DFT results

- SiC (space group P63mc), interstitial He at the Si core of the basal 90° Shockley partial, 4H polytype, Burgers vector 1/3⟨1-100⟩, line along ⟨11-20⟩, glide plane (0001), core structure: glide set, with the single-period reconstruction, one defect per 12.3 Å of line: r²SCAN d_min(He–X) in bulk, X = any neighboring atom, charge state 0 2.01 Å, q_Löwdin(He), bulk, defect charge 0 0.11 e, bulk defect relaxation volume (q = 0) 3.5 Å3